Simulation summary

Task: estimate the r²SCAN result for CuPt₃Sr₄ (Pmm2).
Answer: computed band gap with spin-orbit coupling 0.00 eV

Task: estimate the r²SCAN result for Zn₃CuPt (C2/c).
Answer: computed band gap with spin-orbit coupling 0.00 eV

Task: estimate the r²SCAN result for Ga₃ZnAu₄Sr₂ (P4̄m2).
Answer: computed band gap with spin-orbit coupling 0.00 eV

Task: estimate the r²SCAN result for Sn₄Cu₂Rh (R3̄m).
Answer: computed band gap with spin-orbit coupling 0.00 eV